First-principles data

PET-OMAD-S (machine-learned potential) predicts that trigonal Sc4Mn7Al (P-3m1, No. 164) (uniaxial strain ∥ [11-20]: -1%) has a strain-induced change in total energy of 0.554 meV per atom and a uniaxial stress σ (positive in tension) of -1.335 GPa.
MACE-MPA-0 (machine-learned potential) predicts that orthorhombic CoNi2Cu3 (Pmmm, No. 47) (uniaxial strain ∥ [010]: -1%) has a strain-induced change in total energy of 0.394 meV per atom and a uniaxial stress σ (positive in tension) of -1.090 GPa.
PET-OMat-S (machine-learned potential) predicts that Zr2CSn MAX phase (P63/mmc, No. 194) (biaxially strained by +0.75% in the (0001) plane) has a strain-induced change in total energy of 1.578 meV per atom and a direction-averaged in-plane stress σ_ip (positive for tension) of 1.833 GPa.
MACE-MPA-0 (machine-learned potential) gives tetragonal Sr2ZrRuO6 (I4/m, No. 87) (biaxially strained by +1.5% in the (001) plane) a strain-induced change in total energy of 4.778 meV per atom and a direction-averaged in-plane stress σ_ip (positive for tension) of 3.759 GPa.